Computed values

PbSeS in Ima2, #46 / r2SCAN / calculated bandgap energy: 0.20 eV
GaTe in R3m, #160 / rev-vdW-DF2 / E_form: -0.32 eV/atom; vs experiment: GaTe (C2/m): formation enthalpy = -78 kJ/mol (298 K, calorimetry)
ordered Ba0.5Sr0.5 in Cmmm, #65 / HSE06 / E_form: 0.01 eV/atom
BiNb2Cs3O9 in P-3m1, #164 / HSE06 / volumetric mass density: 7.256 g/cm³ / average nearest-neighbor distance: 2.213 angstrom / unit-cell edge length a: 5.870 angstrom / c-axis length: 7.190 angstrom / ⟨d⟩ from the Cs site to its 12 NNs: 2.936 angstrom
SnIn2Te4 in R-3m / HSE06 / calculated bandgap energy: 0.00 eV
GaBiAg2S4 in I-4, #82 / PBEsol (remark: doubtful: the cell is unstable against strain in DFT) / C11: 69.73 GPa / C12: 55.68 GPa / C13: 56.88 GPa / C33: 77.09 GPa / C44: -9.76 GPa
SnS in P3m1 / r2SCAN+rVV10 / unit-cell edge length a: 3.753 angstrom / c-axis length: 4.536 angstrom / volumetric mass density: 4.525 g/cm³ / average nearest-neighbor distance: 2.617 angstrom; vs experiment: SnS (herzenbergite, Pnma): density = 5.197 g/cm³ (calculated from cell, X-ray)
CsCl-type ZnLu / PBEsol+SOC / N(E) within ~0.2 eV of EF: 0.825 states/eV per atom / mean carrier speed at the Fermi energy: 3.945 10⁵ m/s
YZrIn4 in F-43m / LDA / N(E) within ~0.2 eV of EF: 0.538 states/eV per atom
Ga6ZnCa in P4/mmm, #123 / r2SCAN / N(E) within ~0.2 eV of EF: 0.302 states/eV per atom
hexagonal ZnTe in P63mc, #186, biaxially strained by +1.5% in the (10-10) plane / r2SCAN+D3(BJ) / strain energy per atom: 3.831 meV atom⁻¹ / average in-plane normal stress (+ tensile, − compressive): 1.437 GPa
NbVN2 in Pmm2, 2 + 2 superlattice / HSEsol / volume: 9.4 Å³/atom
ordered Cs0.5Rb0.5H2P in Pm, #6 / r2SCAN+rVV10 (remark: doubtful) / hole conductivity effective mass (directional harmonic mean): 0.770 m_0
ordered YHg0.75Zn0.25 in P4/mmm, #123, P = 8 GPa / OFR2 / N(E) within ~0.2 eV of EF: 0.896 states/eV per atom
ordered Mg0.25Cd0.5Hg0.25Te in P3m1, #156 / r2SCAN / hole conductivity effective mass (directional harmonic mean): 0.193 m_0
ordered GdCuGe0.5Sn0.5 in P-6m2, #187 / SevenNet-l3i5 (machine-learned potential) / lowest zone-center optical phonon frequency (negative if imaginary): -63.61 cm^-1
Y5InN6 in P2/m, +0.8% biaxial strain in the (010) plane / r2SCAN+D3(BJ) / calculated bandgap energy: 1.05 eV
ordered In0.8Al0.2Sb in I-4m2, #119, sheared by +1.5% between the [110] and [001] axes / PBEsol / lowest zone-center optical phonon frequency (negative if imaginary): 33.98 cm^-1
TaB in Cmcm, +1.5% uniaxial strain along [001], other dimensions held / optB88-vdW / N(E) within ~0.2 eV of EF: 0.215 states/eV per atom / mean carrier speed at the Fermi energy: 6.244 10⁵ m/s / strain energy per atom: 4.053 meV atom⁻¹ / uniaxial stress (tension positive): 7.651 GPa
Co4RhTa in F-43m, #216 / PBEsol / unit-cell edge length a: 6.586 angstrom / volumetric mass density: 12.08 g/cm³ / average nearest-neighbor distance: 2.455 angstrom
BiCuNa2 in Cmcm, #63 / HISS / volume: 26.3 Å³/atom
HgSnSeTe in P3m1 / PET-OMat-S (machine-learned potential) / Hill-averaged shear modulus GH: 5.47 GPa / isotropic Young's modulus in the Voigt–Reuss–Hill (VRH) scheme: 15.33 GPa / C11: 43.93 GPa / C12: 39.44 GPa / C13: 14.45 GPa / C33: 28.57 GPa
Pb3CGe2 in I-4m2 / PBEsol / bulk modulus K: 52 GPa
AgBaSO in Pmmm, #47 / HSEsol / calculated bandgap energy: 0.00 eV
ordered Na0.5K0.5In0.5Ga0.5F3 in F-43m, #216 / optB88-vdW / volume: 14.7 Å³/atom
ZrSc2Mg in P4mm, #99 / PET-MAD-S 1.6 (machine-learned potential) / E_form: 0.03 eV/atom
TaCa2O4 in I4/mmm, #139, P = 2 GPa / MACE-MPA-0 (machine-learned potential) / lowest zone-center optical phonon frequency (negative if imaginary): -98.35 cm^-1
Sr2Ge4Te5S in C2/m / r2SCAN+rVV10 (remark: doubtful) / effective mass of electrons: 0.13 m_0
ordered Ta0.5Nb1.5CP in P3m1, #156 / BEEF-vdW (remark: doubtful: it includes the strain energy of another functional's geometry) / E_form: -0.80 eV/atom
TiRuAl5 in P4/mmm / PBEsol / volume: 15.9 Å³/atom
Cu5Ag in P4/mmm, #123, uniaxially strained by -0.75% along [110] / r2SCAN / volume: 12.4 Å³/atom
α-Ca / HSE06 / N(E) within ~0.2 eV of EF: 0.894 states/eV per atom / mean carrier speed at the Fermi energy: 6.089 10⁵ m/s